Crystal & Space group & Case & Theory & Remark & Surface energy [J/m2] \\
\hline
CeHf$_3$O$_8$ & P1, triclinic & ($\bar{1}$11) surface plane & r²SCAN & may be polar & 1.28 \\
ZnGa$_2$GeP$_4$ & I$\bar{4}$2m, tetragonal & (211) surface plane & r²SCAN & - & 0.98 \\
TaTe$_2$I$_2$ & C2/m, monoclinic & (010) surface plane & r2SCAN+rVV10 & - & 0.18 \\
Mn$_4$FeCo$_3$ & Immm, orthorhombic & (101) surface plane & r²SCAN & - & 2.32 \\
τ-boride Ta$_2$Ni$_{21}$B$_6$ & - & (110) surface plane, spin-unpolarized & r²SCAN & - & 2.75 \\
Sr$_5$Sn$_2$P$_6$ & Pbam, orthorhombic & (100) surface plane & r²SCAN & - & 0.56 \\
Nb4Pt4In3Ga & P-43m & (100) surface & r2SCAN+rVV10 & may be polar & 2.35 \\
monoclinic BaBiO3 & C2/m & (111) surface & r²SCAN & perhaps lowered by a distortion & 0.63 \\